First-principles data

* rhombohedral Ti2Co3Cu in #166: SevenNet-l3i5 (machine-learned potential) GH 55.52 GPa, polycrystalline Young's modulus (Hill) 151.5 GPa, single-crystal elastic constant C11 282.3 GPa, single-crystal elastic constant C12 146.5 GPa, single-crystal elastic constant C13 139.1 GPa, single-crystal elastic constant C33 266.8 GPa
* Ba2Sr2Ca4Si3Ge in I4mm: GGA-PBEsol GH 17.75 GPa, polycrystalline Young's modulus (Hill) 45.16 GPa, single-crystal elastic constant C11 58.88 GPa, single-crystal elastic constant C12 11.10 GPa, single-crystal elastic constant C13 24.84 GPa, single-crystal elastic constant C33 61.02 GPa